DFT results

crystal  space group  system  functional  result
orthorhombic Ta3Ru3AgAl  Pmm2  -  PBEsol+DMFT  maximum dynamically screened moment of a d shell in the paramagnetic state 0.141 μB; largest instantaneous d-shell magnetic moment 1.561 μB; m*/m_band 1.123
tetragonal CoNi4Ag3  P4mm  (100) biaxial strain, ε = +1.5%  PBEsol+DMFT  maximum dynamically screened moment of a d shell in the paramagnetic state 1.580 μB; largest instantaneous d-shell magnetic moment 1.838 μB
tetragonal Au3Ni5  I-4m2  -  PBEsol+DMFT  maximum dynamically screened moment of a d shell in the paramagnetic state 0.413 μB; largest instantaneous d-shell magnetic moment 1.026 μB; m*/m_band 2.721
trigonal MnP2Se2  P-3m1  -  PBEsol+DMFT  maximum dynamically screened moment of a d shell in the paramagnetic state 3.009 μB; largest instantaneous d-shell magnetic moment 3.305 μB
tetragonal Sc2PdSb3  P-4m2  -  PBEsol+DMFT  maximum dynamically screened moment of a d shell in the paramagnetic state 0.011 μB; largest instantaneous d-shell magnetic moment 0.697 μB; m*/m_band 1.004
rhombohedral Mg2NiGaO6  R3  -  PBEsol+DMFT  maximum dynamically screened moment of a d shell in the paramagnetic state 0.081 μB; largest instantaneous d-shell magnetic moment 1.207 μB; m*/m_band 1.050
tetragonal FePt6Ni  P4/mmm  -  PBEsol+DMFT  maximum dynamically screened moment of a d shell in the paramagnetic state 2.916 μB; largest instantaneous d-shell magnetic moment 3.067 μB
tetragonal TaPt2Ni  I4/mmm  -  PBEsol+DMFT  maximum dynamically screened moment of a d shell in the paramagnetic state 0.088 μB; largest instantaneous d-shell magnetic moment 1.016 μB; m*/m_band 1.208
PdAg  P21/m  -  PBEsol+DMFT  maximum dynamically screened moment of a d shell in the paramagnetic state 0.014 μB; largest instantaneous d-shell magnetic moment 0.563 μB; m*/m_band 1.029
tetragonal InFeIr2  P4/mmm  P4/mmm ordering, 33% unlike pairs  PBEsol+DMFT  maximum dynamically screened moment of a d shell in the paramagnetic state 2.189 μB; largest instantaneous d-shell magnetic moment 2.570 μB
orthorhombic CoPtSn8  C222  -  PBEsol+DMFT  maximum dynamically screened moment of a d shell in the paramagnetic state 0.117 μB; largest instantaneous d-shell magnetic moment 1.374 μB; m*/m_band 1.099
tetragonal WFe2Ni  P4/mmm  (001) biaxial strain, ε = -0.8%  PBEsol+DMFT  maximum dynamically screened moment of a d shell in the paramagnetic state 0.512 μB; largest instantaneous d-shell magnetic moment 1.822 μB; m*/m_band 1.682
monoclinic VHf2SeS5  Cm  at 1 gigapascals  PBEsol+DMFT  maximum dynamically screened moment of a d shell in the paramagnetic state 1.111 μB; largest instantaneous d-shell magnetic moment 1.957 μB; m*/m_band 2.002
trigonal Ba2SrFe3O9  P-3m1  +2.25% [11-20]/[1-100] shear strain  PBEsol+DMFT  maximum dynamically screened moment of a d shell in the paramagnetic state 3.784 μB; largest instantaneous d-shell magnetic moment 3.937 μB
tetragonal Mn5FeCo4  P4/mmm  -  PBEsol+DMFT  maximum dynamically screened moment of a d shell in the paramagnetic state 3.120 μB; largest instantaneous d-shell magnetic moment 3.380 μB
KV2S2O  P4/mmm  -  PBEsol+DMFT  maximum dynamically screened moment of a d shell in the paramagnetic state 1.975 μB; largest instantaneous d-shell magnetic moment 2.401 μB